DFT results

Within a hydrogen-like model (on r2SCAN's band mass), substitutional tellurium on the arsenic site in chalcopyrite ZnGeAs2 (I-42d, no. 122) (remark: a hydrogen-like estimate) is found to have a distance of the deepest charge transition level from the closer band edge, calculated with HSE06 of 0.00 eV and a Te donor level below the conduction band minimum (HSE06) of 0.00 eV.

Within the study of a defect in HSE06 (in r2SCAN+rVV10's lattice), substitutional lanthanum on the strontium site in trigonal Sr2CaO3 (P-3m1, no. 164) is found to have a distance of the deepest charge transition level from the closer band edge, calculated with HSE06 of 0.11 eV and a La donor level below the conduction band minimum (HSE06) of 0.11 eV.